First-principles data

formula; symmetry; system; functional; surface energy per unit area [J m-2]
TiTa3O6; R-3; (11-20) surface; r2SCAN+rVV10; 1.49
Bi2SiO5; Cmc21, #36; (3 1 0) face; DFT-r2SCAN; 0.68